Simulation summary

We ran r²SCAN+D3(BJ) on a neutral S-on-W antisite (next to 6 S) in W2S3Se [P3m1] (24-atom cell) and found that its average nearest-neighbor outward relaxation at the defect site is 0.050 Å and its largest atomic shift in the host crystal is 0.141 Å. We ran DFT-PBEsol on V_Sn^× in cubic AuSn2 [Fm-3m, no. 225] (24 atoms per supercell) and found that its average nearest-neighbor outward relaxation at the defect site is 0.029 Å and its largest atomic shift in the host crystal is 0.162 Å. When a neutral Zn vacancy in ZnCd2SSe2 [Cm] (30-atom cell) is calculated with DFT-PBE, the average nearest-neighbor outward relaxation at the defect site is -0.010 Å and the largest atomic shift in the host crystal is 0.172 Å. When a neutral Al-on-Y antisite in YAlSi [Cmcm] (36-atom cell) is calculated with DFT-r2SCAN, the average nearest-neighbor outward relaxation at the defect site is -0.032 Å and the largest atomic shift in the host crystal is 0.134 Å.